Simulation summary

crystal  space group  case  functional  net spin moment [μ_B/atom]
MgMnSe2  I41/amd  -  GGA-PBE  0.00
monoclinic NaMn6TlO12  P2, no. 3  -  PBE+U  1.00
monoclinic CaFeSi2O6  C2/c, no. 15  -2.25% uniaxial strain along [001], other dimensions held  r²SCAN  0.40
tetragonal WCrO6  P4/mmm, no. 123  -2% biaxial strain in the (001) plane  GGA-PBE  0.02
cubic Mn3InC  Pm-3m, no. 221  spins ferromagnetic  AM05  0.88
tetragonal AgNi  P4/mmm, no. 123  -1.2% uniaxial strain along [001]  GGA-PBEsol  0.15
Nb5CrRu10B4  P4/m  -  GGA-PBE  0.07
monoclinic Co2PtNi  C2/m, no. 12  +2.4% biaxial strain in the (001) plane  GGA-PBEsol  1.10
Co2NiAgAl4  Pmmm  -1.5% uniaxial strain along [100]  GGA-PBEsol  0.11
rhombohedral ordered MnS0.5Te0.5  R3m, no. 160  -  GGA-PBE  2.42
triclinic Sr5Cr2V3O14  P1, no. 1  -  r²SCAN  0.38
tetragonal EuSrO2  P4/mmm, no. 123  -  GGA-PBE  1.75